Calculated properties

At the DFT-r2SCAN level, tetragonal PtCu₄Au₅ (space group P4/mmm) shows a shear modulus of elasticity of 31.7 GPa, a tensile modulus of 89.4 GPa, a Poisson's coefficient ν of 0.41, a calculated density of 16 g/cm3, a hydrostatic bulk modulus of 168 GPa and a universal anisotropy index A^U of 4.8.